Calculated properties

| Crystal | Space group | Case | Theory | Remark | Result |
|---|---|---|---|---|---|
| initially bare TiN(100), after adsorbing 5.6 I per nm² | - | 0.71 nm² cell | rev-vdW-DF2//r2SCAN+rVV10 | - | E_vac − E_F 5.53 eV; work function change relative to the unmodified surface 2.35 eV |
| cubic Au | Fm-3m, no. 225 | free-standing (111) slab, 5 nm thick,, 21-atomic-layer-thick film | PBEsol on rescaled r2SCAN geometries | this method missed its lab check on elements' work functions | electron work function 5.30 eV |
| initially bare W(110), after adsorbing 14.2 N per nm² | - | 0.85 nm² cell | r2SCAN+rVV10 | a rebuilt layer, which a real surface needn't reach; this method missed its lab check on level shifts | E_vac − E_F 4.85 eV; work function change relative to the unmodified surface -0.08 eV |
| an adlayer of CH on Al-terminated D023-ZrAl3(110) | - | 1.47 nm² cell | rev-vdW-DF2 | lies above a mixture of thinner and denser layers in rev-vdW-DF2 | electron work function at a surface coverage of 2.0 nm⁻² 4.32 eV; mean Bader charge per adsorbate at 2.0 per nm² -1.87 e |
| cubic AuAl2 | Fm-3m, no. 225 | free-standing (110) slab, 0.85 nm thick,, 4-atomic-layer-thick film | DFT (r2SCAN) | this method missed its lab check on elements' work functions | electron work function 4.63 eV |
| clean Nb(110) surface after uptake of 1.1 I atoms/nm² | - | A = 0.92 nm² per surface cell | rev-vdW-DF2//r2SCAN+rVV10 | r2SCAN+rVV10 missed its lab check on level shifts | E_vac − E_F 4.47 eV; work function change relative to the unmodified surface -0.25 eV |
| ZrN (100) surface, bare before adsorption, with 14.3 × 10¹⁴ H atoms/cm² adsorbed | - | A = 0.84 nm² per surface cell | r2SCAN+rVV10 | a rebuilt layer, which a real surface needn't reach | E_vac − E_F 3.76 eV; work function change relative to the unmodified surface 1.48 eV |
| clean Ta(110) surface after uptake of 13.0 O atoms/nm² | - | A = 0.92 nm² per surface cell | RPBE//r2SCAN+rVV10 | r2SCAN+rVV10 missed its lab check on level shifts | E_vac − E_F 4.63 eV; work function change relative to the unmodified surface 0.00 eV |